{"formula": "Ta4MoWO12", "sg": "C2/m", "xc": "r²SCAN+D3(BJ)-ATM", "remark": "doubtful: it includes the strain energy of another functional's geometry", "mixing enthalpy with respect to P-31m Ta2MoO6 and P-31m Ta2WO6 [meV atom⁻¹]": -17.82}